{"compound": "Al2PdFe2B2", "space_group": "Cmmm", "system": "ε_biax = -0.8% in the (001) plane", "method": "PET-OMat-S (machine-learned potential)", "volume per atom [A^3/atom]": 10.5}
{"compound": "Al2Cd3O6", "space_group": "R3m", "method": "vdW-DF3-opt2", "near-Fermi-level density of states (DOS, window half-width ≈ 0.4 eV) [states/eV per atom]": 0.190}
{"compound": "Sr2ScNbO6", "space_group": "I4/m", "method": "hybrid DFT (HSE06)", "theoretical band gap Eg [eV]": 4.58}
{"compound": "NiAu2AgIn2", "space_group": "R3m", "method": "DFT (PBEsol)", "formation energy [eV per atom]": 0.05}